Simulation summary

With r2SCAN with a full core hole, we obtain for an O atom (neighbours Ga at 2.03 Å (which has 6 O), In at 2.12 Å (5 O), In at 2.18 Å (6 O), In at 2.50 Å (6 O)) in amorphous InGaZnO4 (defect-free, quenched sample 4, 1 eV broadening, energy scale calibrated to ZnO's measured peak) (remark: such values missed their lab check; a learned potential made the glass) an onset of the O K-edge absorption (where the cross-section reaches 0.25 Mb) of 531.51 eV, a centroid of the O K-edge absorption (over 528 to 548 eV) of 538.32 eV, a peak energy of the O K-edge absorption (1st of 2 peaks) of 533.0 eV and a peak energy of the O K-edge absorption (2nd of 2 peaks) of 538.7 eV.